Simulation summary

At the HSE06 level, O on C's site with added H near the interface of nitrided SiO2 on the polar faces of 4H-SiC (3.3 Å into 4H-SiC from interface 1, Si face (0001) of 4H-SiC against nitrided SiO2) (remark: one site in one model; not checked against measurements) shows a binding energy of H (positive for bound) referenced to the H interstitial 4.9 Å deep in 4H-SiC, EF at the valence-band maximum of 4H-SiC of -0.78 eV, an Eb (positive = bound) vs. H_i at 4.9 Å depth in 4H-SiC, EF = (EV + EC)/2 of 4H-SiC of 1.95 eV and a H binding energy, interstitial reference 4.9 Å into the 4H-SiC (positive = bound), n-type limit with EF at the 4H-SiC CBM of 0.68 eV.